First-principles data

Calculations on the band of the Ru-C stretch of CH bonded to two C and Ru (one mode per cell) at the reacting site before the step O-Ru(C5H5)* + H2O → O-Ru(OH)* + CpH (earlier: RuCp2 binds at O-H and loses Cp as CpH) on (101) surface of α-cristobalite SiO₂ with 4.9 Q³ silanols/nm² (1.6 nm² cell) with DFT-PBEsol (remark: not checked against measurements; less sure, as it couples to atoms that were held; rough, from few k-points) yield an infrared intensity (per cell, summed over both in-plane directions) of 3.0 km/mol.